{"compound": "a-InGaZnO4 (low density, 5.24 g/cc)", "system": "Zn atom (neighbours O at 1.94 and 2.00 Å; H at 1.55 Å; nearest metal In at 2.93 Å; 1.55 Å from the defect) at an O vacancy holding one H (charge 0; as H on metal; the missing O was bonded to 1 In, 1 Ga and 1 Zn; nearest metals Zn at 2.1 Å, Ga at 2.2 Å, In at 2.3 Å, Zn at 2.8 Å and In at 3.0 Å)", "method": "r²SCAN", "remark": "a learned potential made the glass; this form is never the stable one in HSE06", "s contribution to the local spin moment in the PAW sphere [electrons]": -0.002, "p spin population ρ_p inside the atom's PAW sphere [electrons]": 0.006, "d-projected spin population within the atomic PAW sphere [electrons]": 0.007}